Computed values

| formula | system | theory | remark | Arrhenius activation energy at 250 °C, relative to the adsorbed state [eV] | log10 of the rate constant from the adsorbed state in s⁻¹ at 250 °C | base-10 logarithm of the reverse rate coefficient in s⁻¹ at 250 °C | log10 of the reactive sticking coefficient at 250 °C |
|---|---|---|---|---|---|---|---|
| OH-terminated amorphous SiO₂ (4.1 OH nm⁻²) | reaction O-H* + PH2(tBu) → O-PH(tBu)* + H2 (PH2(tBu) = (tert-butyl)phosphine), 1.45 nm² periodic slab, gas held at 10 Pa | transition-state theory on HSE06-D3(BJ)//r²SCAN+rVV10 | r2SCAN+rVV10 missed its lab check on sticking probabilities; one patch of a glass that a learned potential made; the slab has a lower form; with estimated vibrations | 2.86 | -16.3 | -9.7 | -24.8 |